Formula, Symmetry, Case, Functional, Result
InGaN2, Pmc21, "(010) surface, 5.8 Å film", GGA-PBEsol, average nearest-neighbor distance ⟨d_NN⟩ 1.953 angstrom; height difference between the highest and lowest nuclei in the film 3.759 angstrom; separation of the closest pair of atoms 1.913 angstrom
rutile-type IrO₂(110), -, 9.5 Å thick film, GGA-PBEsol, average nearest-neighbor distance ⟨d_NN⟩ 1.950 angstrom; height difference between the highest and lowest nuclei in the film 8.710 angstrom; separation of the closest pair of atoms 1.920 angstrom
BPC2, -, "(110) film, about 11 Å thick ({112} on the underlying tetragonal axes), with In for the outermost B", GGA-PBEsol, average nearest-neighbor distance ⟨d_NN⟩ 1.695 angstrom; vertical height h between the lowest and highest atoms 12.99 angstrom; nearest-neighbour separation between a substitutional atom and the host film 2.479 angstrom
Na₂S, -, "slab model of the (111) surface, ~11 Å thick, outermost Na replaced by K", GGA-PBEsol, average nearest-neighbor distance ⟨d_NN⟩ 2.853 angstrom; vertical height h between the lowest and highest atoms 10.21 angstrom; nearest-neighbour separation between a substitutional atom and the host film 2.972 angstrom
Pb₃SnO₄, I4mm, "two-dimensional (2D) nanosheet, 2-layer-thick film", rev-vdW-DF2, average nearest-neighbor distance ⟨d_NN⟩ 2.273 angstrom; vertical height h between the lowest and highest atoms 7.596 angstrom; average layer-to-layer distance 5.130 angstrom
InSc₂N₃(101̄0), P3̄m1, 8.4 Å thick film, GGA-PBEsol, average nearest-neighbor distance ⟨d_NN⟩ 2.083 angstrom; height difference between the highest and lowest nuclei in the film 7.255 angstrom; separation of the closest pair of atoms 1.992 angstrom
PtGe₂(100), Pnnm, 14.4 Å thick film, GGA-PBEsol, average nearest-neighbor distance ⟨d_NN⟩ 2.470 angstrom; height difference between the highest and lowest nuclei in the film 13.56 angstrom; separation of the closest pair of atoms 2.441 angstrom
β-WP₂(010), -, 11.2 Å thick film, GGA-PBE, average nearest-neighbor distance ⟨d_NN⟩ 2.293 angstrom; height difference between the highest and lowest nuclei in the film 10.22 angstrom; separation of the closest pair of atoms 2.159 angstrom